When Pm5Ag3 in I4/mcm is calculated with DFT (r2SCAN) (remark: 4f moments left out; the magnetic order is undecided), the magnetic moment per atom is 0.17 Bohr magnetons per atom.

We ran hybrid DFT (HSE06) on TaO(AsO4) in Pnma and found that its volume is 15.8 Å3/atom.